[r2SCAN+rVV10] free-standing pristine graphene: in-plane lattice constant = 2.456 Å